crystal & system & method & remark & axial ¹⁸⁷Re hyperfine coupling b (A∥ = a + 2b) [MHz] \\
\hline
AlN (aluminum nitride) & Re substituting for Al, charge +2, spin 1, about C3v symmetry, nucleus: Re with 4 N at 1.91 to 1.97 Å, part of the defect and with the most spin & r2SCAN on HSE06 geometries & transition-metal guests' couplings missed their lab check; the orbital term is left out, and may be large & 49.9 \\